Computed values

The reaction La-O-H* + ZrCl4 → La-O-ZrCl3* + HCl (next cycle's ligand exchange; following O-H* + LaCp3 → O-La(C5H5)2* + CpH and then O-La(C5H5)2* + H2O → O-La(C5H5)(OH)* + CpH and then O-La(C5H5)(OH)* + H2O → O-La(OH)2* + CpH; the grafted La is bonded to two O and two OH of the surface) on SiO₂(101) (α-cristobalite, 4.9 single silanols/nm²) (1.63 nm² supercell) was studied in r2SCAN+rVV10 (remark: the starting surface has a lower form), where its d_Zr–O (newly formed bond, final state) equals 1.83 angstrom.